Computed values

When CoFeSi in P63/mmc, No. 194 is calculated with DFT-PBEsol, the electronic density of states near the Fermi level (within about 0.2 eV) is 1.030 states/eV per atom, the degree of spin polarisation around E_F is -42.19 %, the G_Hill is 70.65 GPa, the E_Hill is 191.4 GPa, the second-order elastic constant C11 is 374.8 GPa and the second-order elastic constant C12 is 217.2 GPa. When ReSnNb2Se8 in Cm, No. 8 (uniaxial strain ∥ [010]: +2.25%) is calculated with rev-vdW-DF2 (remark: doubtful: the average over energy may be far from the value at the Fermi level itself, and can even change the other way), the electronic density of states near the Fermi level (within about 0.4 eV) is 0.440 states/eV per atom. When GeSb4S7 in P-3m1, No. 164 (-0.75% equibiaxial strain in (0001)) is calculated with rev-vdW-DF2, the V/N is 23 Å^3/atom. When ReBaF6 in R-3m, No. 166 is calculated with DFT-r2SCAN, the V/N is 15 Å^3/atom. When Y2Si2O7 in Fd-3m (+1% uniaxial strain along [110], other dimensions held) is calculated with DFT-r2SCAN, the calculated smallest direct gap is 5.609 eV. When Cd4AuAgZr2 in Amm2, No. 38 is calculated with DFT-r2SCAN, the V/N is 20 Å^3/atom. When BaAuAg in C2/m (-0.75% uniaxial strain along [100]) is calculated with DFT-r2SCAN, the V/N is 29 Å^3/atom. We ran vdW-DF-C09 on Ga3Ni2Y2 in C2/m, No. 12 and found that its electronic density of states near the Fermi level (within about 0.2 eV) is 0.714 states/eV per atom. We ran r2SCAN+D3(BJ) on carbon dioxide phase III (at p = 4 GPa) and found that its electron band mass is 1.24 m_e. We ran PET-OMat-S (machine-learned potential) on Pt5Mn in P4/mmm (remark: not the ground state) and found that its G_Hill is 60.50 GPa, its E_Hill is 162.9 GPa, its second-order elastic constant C11 is 288.2 GPa, its second-order elastic constant C12 is 95.04 GPa, its second-order elastic constant C13 is 150.5 GPa and its second-order elastic constant C33 is 226.7 GPa. When ordered Ga0.5Al0.5P in P3m1, No. 156 is calculated with DFT-PBEsol, the lattice constant a is 3.846 Å, the unit-cell edge length c is 6.333 Å, the D_calc is 3.247 g/cc, the nearest-neighbor distance averaged over all atoms is 2.359 Å, the min. Ga–1NN distance is 2.360 Å and the maximum distance from Ga to its first-shell neighbors is 2.364 Å. We ran DFT-HSE06 on ZnCd2Mg2Te5 in R3m, No. 160 and found that its electronic density of states near the Fermi level (within about 0.2 eV) is 0.212 states/eV per atom. When Sb2AsS2 in C2/m, No. 12 (+0.75% equibiaxial strain in (001)) is calculated with r2SCAN+D3(BJ), the calculated electronic band gap is 0.3 eV. When InSbSe4 in P-1, No. 2 is calculated with r2SCAN+D3(BJ), the electronic density of states near the Fermi level (within about 0.4 eV) is 0.362 states/eV per atom. When vanadium(IV) oxide (VO2) in C2/m, No. 12 (cell parameters taken from MnO2) is calculated with HISS (remark: doubtful), the calculated electronic band gap is 1.7 eV. Measurements on unstrained VO2 (phase not stated) find an optical gap of 0.6 eV (threshold of d-d transitions, semiconducting phase, optical absorption). We ran DFT-r2SCAN on Ag2FeSnS4 in Fmm2 (+1% biaxial strain in the (001) plane) and found that its net spin moment is 0.0 μB/atom.